Computed values

Calculations on a two-dimensional (2D) nanosheet of ordered MoS0.5Se1.5 (Pmc21) (2-layer stack) with LDA yield a calculated band gap of 1.2 eV.
Calculations on the (001) surface of BaIn4Ge2 (P42/mnm) (6.7 Å film) with HSE06 yield a calculated band gap of 0.0 eV.
With EAM (force field), we obtain for Ni8CuAu2 (C2/m) a transverse speed of sound in a polycrystal of 2.142 km/s and an elastic Debye temperature of 312.5 K.
Calculations on a two-dimensional (2D) nanosheet of InGeTe3 (P-31m) (1-layer) with r2SCAN yield an electron affinity of 4.2 eV.
With r2SCAN, we obtain for the (010) face of Cu2SiSeTe2 (Cmc21) (d_slab = 7.0 Å) a mean distance to the nearest neighbour of 2.413 Å, a distance between the film's outermost nuclei of 4.110 Å and a shortest distance between two atoms of 2.240 Å.
Calculations on Ti2MoAu (Fm-3m) with r2SCAN yield an energy of formation of -0.3 eV per atom.
With r²SCAN+rVV10, we obtain for Cl substituting for P (9-fold site) in MgCo6P4 (P-6m2) (1 in 12) a substitution energy of 4.9 eV.
Calculations on the (11-20) face of ordered ScTe0.5S0.5 (P63/mmc) (d_slab = 5.7 Å) with HSE06 (remark: doubtful: it includes the strain energy of another functional's geometry) yield a surface energy of 0.8 J/m².
With MACE-MPA-0 (machine-learned potential), we obtain for NaLi3NpO5 (Cm) a volume of 11 Å³ per atom.
With HSE06, we obtain for a neutral Ga_i center in ZrGaSe (P4/nmm) (24 atoms/cell) a density of states within about 0.4 eV of the Fermi level of 0.190 states/eV per atom.
With HSE06, we obtain for an As_Si center (site 2 of 5) in Si4C (Imm2) (site fraction 1/40) a substitution energy of 1.4 eV.
With PBEsol, we obtain for the (10-10) face of Ba2Mg6Sn3 (P-62m) (d_slab = 22.7 Å) a surface energy of 0.6 J/m².
Calculations on a Li_Pd center (site 2 of 2) in D024 TiPd3 (P63/mmc) (site fraction 1/36) with r2SCAN yield a density of states within about 0.4 eV of the Fermi level of 0.524 states/eV per atom.
Calculations on a Cd_Cu center (site 2 of 3) in Ni4Cu3Al7 (Amm2) (Cd doping level: 16.7%) with HSE06 yield a density of states within about 0.4 eV of the Fermi level of 0.207 states/eV per atom.
With r²SCAN+rVV10, we obtain for ScCoTiSi2 (C2/m) a volume of 15 Å³ per atom.
Calculations on the (110) face of Na4GaI5 (C2/m) (d_slab = 8.6 Å) with r2SCAN yield a surface energy of 0.2 J/m².
Calculations on ordered Cd0.5Hg0.25Zn0.25Te (Amm2) with HSE06 yield a volume of 34 Å³ per atom.
With vdW-DF2, we obtain for CaLa2Ag6 (P6/mmm) (remark: doubtful: it includes the strain energy of another functional's geometry) an energy of formation of -0.3 eV per atom.
With r2SCAN, we obtain for a neutral V_Ga center (site 2 of 2) in ordered Al0.5Ga0.5N (P3m1) (32 atoms/cell) (remark: doubtful: the moment doesn't fit the electron count, so bands are partly filled on this k-mesh) a net spin moment of the cell of 2.334 μB and a largest spin moment on one atom of 0.550 μB.
Calculations on Ga5Al2P4Sb3 (Cm) with HSE06 yield a calculated widest gap near the Fermi level of 0.234 eV and a calculated gap between filled and empty levels of 0.234 eV.
With HSE06, we obtain for a (111) film of Pd2Ni6N (about 8 Å thick (on the ordered crystal's own axes)) a density of states within about 0.2 eV of the Fermi level of 0.632 states/eV per atom.
Calculations on ordered LiSr0.5Ca0.5MgSiN3 (C2) with PBEsol yield a mean distance from Ca to its 4 nearest neighbours of 2.483 Å and a mean distance from Sr to its 4 nearest neighbours of 2.624 Å.
Calculations on the (100) surface of CrCo3 (I4/mmm) (3.5 Å film) with r2SCAN yield a work function of 4.1 eV.
With OFR2, we obtain for Li2CuAs (P-3m1) a density of states within about 0.4 eV of the Fermi level of 0.076 states/eV per atom.
Calculations on L12 ZrPt3 (Pm-3m) with PBEsol yield a density of states within about 0.4 eV of the Fermi level of 0.289 states/eV per atom.
With r2SCAN, we obtain for Y substituting for Sr in SrO2 (Cmcm) (1 in 12) a substitution energy of -1.9 eV.
Calculations on a neutral Cr vacancy (8-fold site) in Cr8Ru (I4/mmm) (27-atom cell) with HSEsol yield a density of states within about 0.4 eV of the Fermi level of 0.567 states/eV per atom.
Calculations on ordered Hg0.5Zn0.25Cd0.25S (Cm) with HSE06 yield a calculated band gap of 1.2 eV.
Calculations on ordered Ba0.5Sr0.5Se0.75Te0.25 (Pmmm) with MACE-MPA-0 (machine-learned potential) yield a transverse speed of sound in a polycrystal of 2.246 km/s and an elastic Debye temperature of 224.1 K.
With r2SCAN, we obtain for Zr5NbB4C (C2/m) an energy of formation of -0.6 eV per atom.
With HSEsol+SOC, we obtain for Ca6SnSiNF (F-43m) (remark: doubtful: it includes the strain energy of another functional's geometry) an energy of mixing from Ca6Sn2NF and Ca6Si2NF in the Fm-3m structure of 5.668 meV/atom.
With WC, we obtain for La2Y2Zn3Ga (R3m) a density of states within about 0.4 eV of the Fermi level of 0.928 states/eV per atom.